First-principles data

formula; symmetry; system; functional; remark; maximum atom-resolved spin moment [μ_B]
BaLaNiRuO6; I-4; (100) surface, 8.3 Å film; HSE06; -; 1.810
cubic LaCrCl6; No. 225; -; HSE06; -; 2.848
orthorhombic SmSeO3Cl; No. 62; -; r2SCAN; -; 4.842
trigonal Li2NiO2; No. 164; -; WC; -; 1.548
orthorhombic ordered Ba0.5Sr0.5LaVO4; No. 38; -; HSE06; -; 1.578
rhombohedral FrCrSe2; No. 160; (11-20) face, 7.7 Å thick film; HSE06; -; 3.339
VPt3S2Se6; -; 2D form; PBEsol; doubtful: the moment doesn't fit the electron count, so bands are partly filled on this k-mesh; 0.982
trigonal InMnVF6; No. 149; -; r2SCAN+rVV10; -; 4.410
double perovskite MgLa2RhO6; -; (010) face, 11.2 Å thick film; HSE06; -; 0.626
In7GaP4As4; R3m; neutral P vacancy (site 1 of 4), 48-atom cell; r2SCAN+D3(BJ); -; 0.085
Pd3V2S8; -; P substituting for S (3-fold site) in a sheet, 3.12% P; HSE06; -; 0.477
tetragonal MnAgIn2S4; No. 121; -; HSE06; -; 4.318
ilmenite-type sodium manganese trichloride; -; (0001) face, 12.3 Å thick film; r2SCAN; doubtful: the result may have an error that comes from the set-up or the analysis; 4.558
tetragonal K2UO4 (potassium monouranate); No. 139; Pu_U center, substitution level 1/5; PBEsol; doubtful; 1.771
wolframite-type indium orthotantalate; -; Ir_Ta center, substitution level 1/4; r2SCAN; doubtful; 0.913
monoclinic Mg2MnI4Br2; No. 12; -; HSE06; -; 4.545